DFT results

Within RPBE//r2SCAN+rVV10, the reaction Ru(chd)(CO)3 → RuC9H8O3* (in which its C bonds to the surface's N; Ru(chd)(CO)3 = tricarbonyl(1,3-cyclohexadiene)ruthenium) on pristine cubic TaN(100), distorted (in-plane cell area 1.54 nm²) (remark: not checked against measurements; a structure isn't fully relaxed; its electronic state is in doubt; the ideal slab's distortion is peculiar to this cell) is found to have a ΔE_r for forming the adsorbed products from the non-interacting reactants of -0.23 eV.